Simulation summary

Calculations on monoclinic K7P3 in P2_1/m with r2SCAN+rVV10 yield a volumetric mass density of 1.77 g/cm3, a formation energy ΔE_cp relative to the most competing phases of 46 meV/atom, a cohesive energy E_c of 2.08 eV/atom and a DOS(E_F) of 0.25 per eV per atom.